Computed values

With r2SCAN meta-GGA, we obtain for a free-standing 2D crystal of germanium diselenide (GeSe2) a lattice constant a of 3.605 Å, a mean distance to the nearest neighbour of 2.559 Å, a height between the outermost atoms of 2.977 Å, a shortest distance from Se to its first shell of neighbours of 2.559 Å and a longest distance from Se to its first shell of neighbours of 2.559 Å. Calculations on CuMg3O4 in Pm-3m with GGA-PBEsol yield a lattice constant a of 4.198 Å, a density of 4.498 g/cm³ and a mean distance to the nearest neighbour of 2.099 Å.